First-principles data

| Compound | Symmetry | System | Functional | Remark | Result |
|---|---|---|---|---|---|
| a-HfO2 with a surface OH coverage of 6.7 per nm² | - | reaction O-H* + Hf(OtBu)4 → O-Hf(OtBu)3* + tBuOH (Hf(OtBu)4 = tetrakis(tert-butoxo)hafnium) at a full inhibitor layer of butylphosphonic acid (bound by BuPO3H2 + OH* → PC4H10O3* + H2O; 3.3 per nm²), less one molecule per cell,, 1.19 nm² supercell, gas pressure 10 Pa | transition-state theory on rev-vdW-DF2//r2SCAN+rVV10 | not checked against measurements; a surface atom is drawn up, over an unknown barrier; an unconfirmed saddle; crowded by its periodic images; one patch of a glass that a learned potential made; the separated products may be too high; with estimated vibrations | log10 of the site-normalized net reaction rate in s⁻¹ at 150 °C, with competing channels neglected -5.8; log10 of the site-normalized net reaction rate in s⁻¹ at 250 °C, with competing channels neglected -5.0; log10 of the site-normalized net reaction rate in s⁻¹ at 350 °C, with competing channels neglected -4.4 |
| electron-induced dipolar dissociation of gaseous SiH2I2 into H⁻ and SiHI2⁺ | - | - | r2SCAN-D4//ωB97X-D3(BJ) | not checked against measurements | thermochemical threshold E_th(0 K) 10.27 eV |
| Zr + Lu system (two neutral atoms in free space) | - | lowest state found, impact parameter b = 0, vs. E_cm | scalar-relativistic CCSD(T) | not checked against measurements; less sure, as one determinant describes the pair poorly | apsis of the collision at 1 eV 2.004 angstrom; apsis of the collision at 3 eV 1.877 angstrom |
| Ni5Al3 | Cmmm | r2SCAN structure, axes c < a < b | LAK + Boltzmann transport with a constant mean free path | the same calculation in r2SCAN missed its lab check | weak-field ordinary Hall coefficient at 295 K with the magnetic field along the a axis -2.99 ×10⁻¹⁰ m³/C; weak-field ordinary Hall coefficient at 295 K with the magnetic field along the b axis -3.72 ×10⁻¹⁰ m³/C; weak-field ordinary Hall constant at 295 K for a c-axis field (positive if hole-like) -2.18 ×10⁻¹⁰ m³/C; ordinary Hall coefficient R_0 in the weak-field limit at 295 K, averaged over directions (negative for electron-like carriers) -2.96 ×10⁻¹⁰ m³/C |
| Ru(EtCp)2 adsorbed on bare TiN(100) | - | molecular adsorbate, areal density 0.86 nm⁻² | vdW-DF2 | the same calculation in r2SCAN+rVV10 missed its lab check | electronic adsorption energy ΔE_ads, exothermic negative -0.75 eV |
| perovskite CaTiO3 with 1 Hf for Ti in 8 formula units | - | stress-free, space group P1, pseudocubic axes a ≤ b ≤ c | r2SCAN+rVV10 | this method missed its lab check; functionals disagree on how polar it is; the cell is polar, so this may be a frozen ferroelectric's response | soft-mode frequency along the a axis 82 cm⁻¹; frequency of the b-polarised soft phonon 86 cm⁻¹; frequency of the soft mode polarized along c 82 cm⁻¹; fraction of the a-axis ionic permittivity due to the soft mode 0.30; Δε_soft/ε_ion along b 0.29; Δε_soft/ε_ion along c 0.17 |
| amorphous mixed oxide of indium, gallium and zinc in the atomic proportions 3:1:1 | - | O atom (neighbours In at 2.08 Å (which has 6 O), In at 2.17 Å (5 O), In at 2.18 Å (4 O); 2.82 Å from the defect) at an O vacancy (charge 0; the missing O was bonded to 3 In; nearest metals In at 1.9 Å, In at 1.9 Å, In at 2.0 Å, Ga at 3.5 Å and In at 3.8 Å) | LAK ΔSCF on r2SCAN geometries | not checked against measurements; a learned potential made the glass | ΔBE(O 1s) relative to the O mean in the defect-free film -0.58 eV |
| CH2-bridged OSG (SiCOH) with CH2 at 25% of the bridging sites (modeled as Si32C16O48H32) | - | one CO2 molecule, most favorable site in one cell, center to nearest glass atom 2.76 Å before insertion, shortest contact after insertion 2.62 Å for O–H | PBE0-D3(BJ) on r2SCAN+rVV10 geometries | not checked against measurements; the glass is a bond-switching model | insertion energy (from the gas phase, negative when bound) -0.41 eV |
| amorphous form of InGaZnO4 | - | Ga atom (with a share of the trapped electrons; neighbours O at 1.88, 1.89 and 1.92 Å; nearest metal In at 2.74 Å; 1.74 Å from the defect) at an O vacancy (charge 0; the missing O was bonded to 1 In, 1 Ga and 2 Zn; nearest metals In at 1.7 Å, Ga at 1.7 Å, Zn at 2.4 Å, Zn at 2.8 Å and In at 3.6 Å) | r2SCAN meta-GGA | not checked against measurements; a learned potential made the glass; with the core hole its sign may differ | Ga 1s BE shift (initial state only) vs. mean Ga BE of the defect-free film 0.15 eV; Ga 1s BE shift (initial state only, same atom, defective minus pristine) -0.05 eV |
| cubic diamond (C) | - | - | DFT (PBEsol) | - | interatomic distance between C and its 4 closest C atoms 1.54 angstrom; k_stretch(C–C) for the 4 closest C atoms 14.2 eV/Å² |
| Ge | - | Si(Ge) defect, energetically preferred configuration in each charge state | DD-r2SCAN | - | relaxation volume ΔV_rel of the 0 charge state -3.2 Å^3; rate of change of formation energy with (001) in-plane biaxial tensile strain at charge 0 19 meV/%; strain derivative of the defect formation energy under uniaxial tension along [110], charge state 0 9 meV/% |
| gas-phase ion-pair formation e⁻ + ZrMeCl2 → ZrMeCl⁺ + Cl⁻ + e⁻ | - | - | CCSD(T)//ωB97X-D3(BJ) | not checked against measurements | thermochemical threshold E_th(0 K) 8.57 eV |
| CoSi2 | Fm-3m | Co-Si divacancy | DFT (PBEsol) | the same calculation in r2SCAN missed its lab check on diffusion in compounds | E_f,eff (300 °C, stoichiometric composition) 3.05 eV |
| Sc/F co-substituted rutile TiO2 (1 Ti-site Sc and 1 O-site F per 16 f.u.) | - | lowest-energy configuration found, relaxed to zero stress, space group Cm, parent rutile axes with a ≤ b | DFT (PBEsol) | not checked against measurements | unit-cell dimension a 4.609 angstrom; cell length b 4.609 angstrom; lattice parameter c 2.956 angstrom; volume per formula unit 31.40 Å^3; maximum deviation of the cell angles from 90° 0.3 deg |
| a-Al2O3 with a surface OH coverage of 7.2 per nm² | - | reaction [C3H4F3S]* + MoCl5 → Cl* + [C3H4F3S]MoCl4 at a full inhibitor layer of CF3C2H4SH (bound by CF3C2H4SH + OH* → C3H4SF3* + H2O; 2.7 per nm²), less one molecule per cell,, 1.11 nm² supercell, gas pressure 10 Pa | transition-state theory on rev-vdW-DF2//r2SCAN+rVV10 | not checked against measurements; from a constrained structure, not a true saddle; one patch of a glass that a learned potential made; the products lie above the transition state; the slab has a lower form; with estimated vibrations | log10 of the site-normalized net reaction rate in s⁻¹ at 250 °C, with competing channels neglected 4.1; log10 of the site-normalized net reaction rate in s⁻¹ at 400 °C, with competing channels neglected 4.1; log10 of the site-normalized net reaction rate in s⁻¹ at 550 °C, with competing channels neglected 3.9 |
| electron-induced dipolar dissociation of gaseous NH2OH into H⁻ and HONH⁺ | - | parent molecule: hydroxylamine | PBE0-D3(BJ)//ωB97X-D3(BJ) | not checked against measurements | thermochemical threshold E_th(0 K) 12.50 eV |
| Co + Hg system (two neutral atoms in free space) | - | lowest-energy state found, classical scattering from the repulsive branch, Co incident on Hg at rest, as a function of laboratory energy | scalar-relativistic r2SCAN | not checked against measurements | nuclear stopping power per unit atomic number density at 129 eV 210 eV Å²; nuclear stopping power per unit atomic number density at 388 eV 395 eV Å²; nuclear stopping power per unit atomic number density at 1294 eV 742 eV Å²; nuclear stopping power per unit atomic number density at 3881 eV 1240 eV Å² |
| 4H-SiC | P63mc | F(C) defect, 4H polytype, hexagonal (h) C site, neutral, 1 unpaired electron, F relaxed off the site, averaged over directions | HSE06 (partly with r2SCAN force constants) + T-matrix and Boltzmann transport | the same calculation in r2SCAN missed its lab check; leaves out scattering by the defect's spin or reorientation; may not be converged in the phonon mesh; rough, as it's largely extrapolated to long waves; from a small supercell, whose images affect the defect strongly; rough, as a distortion around the defect is nearly unstable | κ_L at 300 K with 1 × 10²¹ defects/cm³ 58.2 W/mK |
| pristine (101) facet of anatase TiO2 | - | etch step *OH + *OH → *O + H2O(g) (H2O forming from OH and a neighbouring OH; once the site has reacted with 2 HF), surface area of 1.16 nm² per cell | HSE06-D3(BJ)//r2SCAN+rVV10 | not checked against measurements; the initial surface may have a lower form | barrier height 0.72 eV; reverse activation energy from the adsorbed products 0.38 eV |
| Mo + Re system (two neutral atoms in free space) | - | lowest potential curve found, separated-atom asymptote set to zero | scalar-relativistic ωB97M-V | not checked against measurements | interaction energy ΔE_int at 0.35 Å 10527.3 eV; interaction energy ΔE_int at 0.4 Å 7215.6 eV; interaction energy ΔE_int at 0.45 Å 5039.3 eV; interaction energy ΔE_int at 0.5 Å 3548.6 eV; interaction energy ΔE_int at 0.6 Å 1886.7 eV; interaction energy ΔE_int at 0.7 Å 1078.7 eV |
| gas-phase dissociative electron attachment e⁻ + GeMe2(vinyl) → GeMe2⁻ + C2H3 | - | - | r2SCAN-D4//ωB97X-D3(BJ) | not checked against measurements | thermochemical threshold E_th(0 K) 1.79 eV |
| Nb(110) with 4.9 Cl/nm² on the terrace | - | etch step *NbOCl + *Cl → NbOCl2(g) (the Nb is an adatom, and takes Cl from the terrace), surface area of 1.23 nm² per cell | rev-vdW-DF2//r2SCAN+rVV10 | not checked against measurements; the open-shell product is less sure; the saddle may be that of another motion | overall barrier including desorption (largest rise from any state to a later one) 4.88 eV |
| Si2N2O | Cmc21 | Cu on Si's site, charge 0, spin 3/2, about C1 symmetry, nucleus: N with 2 Si at 1.71 Å and 1 Cu at 1.88 Å, 1.88 Å from the atom with the most spin | DD-PBE0 on HSE06 geometries | - | ¹⁴N Fermi contact hyperfine constant 14.7 MHz; ¹⁴N anisotropic hyperfine constant b (A∥ = a + 2b) 5.86 MHz; ¹⁴N quadrupole coupling constant e²qQ/h 2.26 MHz; N↑ − N↓ in the atom's Voronoi cell 0.435 electrons |
| AlH(CH3)2* + TiBr4* → AlH(CH3)2Br* + TiBr3* on Al3Ti(110) (Al termination) | - | - | rev-vdW-DF2 | - | titanium-bromine distance in the activated complex (bond being broken) 3.65 angstrom; Al-Br bond length in the transition state (forming bond) 2.99 angstrom; magnitude of the TS imaginary frequency with the slab atoms held fixed 42 cm⁻¹; Bader charge on the adsorbate in the transition state (net) -2.01 e; ZPE correction to E_a,fwd -0.02 eV |